Calculations on an O-vacancy defect near the Hf0.5Zr0.5O2(100) (orthorhombic)/Al2O3 (amorphous) interface (3.9 Å into the amorphous Al2O3 from interface 2, at a site bonded to 3 Al) with r²SCAN (remark: one site in one model; a metastable level in HSE06; not converged with the cell's size; the same calculation in HSE06 missed its lab check) yield a Fermi energy, from the orthorhombic Hf0.5Zr0.5O2 VBM, at which charge states +1 and 0 are equally stable of 2.74 eV.